Calculated properties

compound; symmetry; system; theory; result
Ba2CuGeSi2; Fmmm; -; DFT-r2SCAN; "density 5.02 g/cm³; energy above competing phases 1 meV/atom; cohesive energy 4.06 eV/atom; states at Fermi level 0.16 per eV per atom"
CeNiGa2; Cmmm, no. 65; -; DFT-PBEsol; "log10 of the Kondo temperature in K 2.7; share of the time for which Ce's 4f shell is empty, in the Kondo model 13 %; depth of Ce's 4f level below the Fermi level, without mixing 1.4 eV; mean strength of the 4f shell's mixing over the 3 eV below the Fermi level 88 meV"
(101) Cu3SiTe4 surface; I-42m, no. 121; -; r²SCAN+rVV10; work function 5.08 eV
AgGe; I4/mmm, no. 139; -; DFT-r2SCAN; "density 6.10 g/cm³; energy above competing phases 431 meV/atom; cohesive energy 2.94 eV/atom; states at Fermi level 0.26 per eV per atom"
Ba3Sr4O7; R-3m, no. 166; -; DFT-r2SCAN; "density 5.50 g/cm³; energy above competing phases 22 meV/atom; cohesive energy 5.23 eV/atom"
Li4Sn3V5O16; P1; -; r²SCAN+U+rVV10; bulk modulus 146 GPa
Y3PbC; Pm-3m, no. 221; -; DFT-r2SCAN; volume 23.6 Å³ per atom
(001) Ta4NiGa surface; P4/mcc, no. 124; spin-restricted; DFT-r2SCAN; surface energy 2.90 J/m²